Computed values

| formula | case | method | Al-O bond length in the transition state (breaking bond) [angstrom] | magnitude of the imaginary frequency at the transition state in the rigid-slab approximation [cm-1] | q_Bader(ads) at the TS [e] | zero-point vibrational energy correction to the forward reaction barrier [eV] |
|---|---|---|---|---|---|---|
| reaction Al(C2H5)2(dmap)* → Al(C2H5)2* + dmap* on Al/Cu-terminated θ-CuAl2(101) | dmap: 1-dimethylamino-2-propoxide | rev-vdW-DF2 | 2.72 | 79 | -0.64 | -0.01 |